Ba2PbB6O12 [R-3], neutral Pb interstitial, 42-atom cell by r2SCAN -> calculated HOMO-LUMO energy gap ΔEHL 1.115 eV
alpha-GeSe, Rh_Ge, sublattice concentration 1/16 by HSEsol -> calculated HOMO-LUMO energy gap ΔEHL 0.702 eV, net μ_spin per cell 1 Bohr magnetons, maximum atom-resolved spin moment 0.560 Bohr magnetons
ZrPtSe4 [C2/m], I_Se (next to 3 Pt), sublattice concentration 1/24 by rVV10 -> calculated HOMO-LUMO energy gap ΔEHL 0.000 eV
stannite Cu2HgSiTe4 [I-42m], W_Hg, sublattice concentration 1/4 by PBEsol0 (remark: doubtful: the moment doesn't fit the electron count, so bands are partly filled on this k-mesh) -> calculated HOMO-LUMO energy gap ΔEHL 0.000 eV, net μ_spin per cell 2.25 Bohr magnetons, maximum atom-resolved spin moment 1.562 Bohr magnetons